When SnO2 (P42/mnm) with I on 2.08% of the O sites (1.1×10²¹ cm⁻³) (periodic array of neutral dopants, at the undoped r2SCAN lattice, site symmetry m, no spin-orbit coupling) is calculated with LAK on r2SCAN geometries (remark: not checked against measurements; another form is close in energy, and other methods may prefer it), the calculated mean energy of the I p level in the gap (above the valence band edge) is 0.35 eV, the calculated bottom of the I p level in the gap (above the valence band edge) is 0.33 eV, the calculated top of the I p level in the gap (above the valence band edge) is 0.38 eV, the filling of the I p level in the gap is 100 % and the share on I of the I p level in the gap is 30 %.